First-principles data

## gaseous Cr(CO)5(N2), name: pentacarbonyl(dinitrogen)chromium
G0W0@ωB97X-D3(BJ)//ωB97X-D3(BJ) results
remark: not checked against measurements
EB of occupied level 1 (numbered from the HOMO, degenerate levels grouped): 7.9 eV
EB of occupied level 2 (numbered from the HOMO, degenerate levels grouped): 8.1 eV
EB of occupied level 3 (numbered from the HOMO, degenerate levels grouped): 14.0 eV
EB of occupied level 4 (numbered from the HOMO, degenerate levels grouped): 14.2 eV
EB of occupied level 5 (numbered from the HOMO, degenerate levels grouped): 14.6 eV
EB of occupied level 6 (numbered from the HOMO, degenerate levels grouped): 15.5 eV

## borophosphosilicate glass with three B and two P to 14 Si (modelled as Si28B6P4O75), reaction P-O + CH3OH → P-OCH3 + H-O of one molecule with one P-O bond, at one 1.58 Å bond picked for a low transition state, with the attacked P bonded to 4 O, and the leaving O to 1 P and 1 Si at an angle of 137° to the bond
rev-vdW-DF2 on r²SCAN+rVV10 geometries results
remark: not checked against measurements; the glass is a bond-switching model
energy of the unreacted molecule adjacent to the bond vs. the isolated molecule and guest-free glass: -0.55 eV

## wurtzite aluminium nitride, V(Al)-S(N) associate, charge -1, spin 1/2, about C1 symmetry, nucleus: N with 3 Al at 1.87 to 1.89 Å, with the most spin
HSE results
isotropic hyperfine parameter A_iso of ¹⁴N: 30.4 MHz
dipolar hyperfine coupling T of ¹⁴N (A∥ = A_iso + 2T): 37.6 MHz
e²Qq/h (¹⁴N): 5.40 MHz
nuclear quadrupole coupling asymmetry η: 0.04
spin-up minus spin-down electron count in the atom's Voronoi cell: 0.823 electrons
s-orbital spin population in the atom's PAW sphere: 0.021 electrons

## β-gallium sesquioxide (space group No. 12), Ti(Ga)-Ge(Ga) associate, charge +1, spin 1/2, on the Ga site with 4 O at a mean 1.84 Å and the Ga site with 6 O at a mean 2.00 Å, about C1 symmetry, nucleus: O with 2 Ga at 1.82 to 1.94 Å and 1 Ti at 2.00 Å, 2.0 Å from the atom with the most spin
HSE results
l = 1 component of the spin population in the atom's PAW sphere: -0.002 electrons